crystal  space group  functional  result
trigonal WTiAl10  P312, #149  PET-OMat-S (machine-learned potential)  VRH shear modulus G 76.36 GPa; Young's modulus (Voigt–Reuss–Hill average) 184.7 GPa; elastic tensor component C11 187.2 GPa; elastic tensor component C12 56.11 GPa; elastic tensor component C13 63.30 GPa; elastic tensor component C33 218.2 GPa
monoclinic ScGaAl2N4  P2/m, #10  DFT-r2SCAN  electron band mass 0.31 mₑ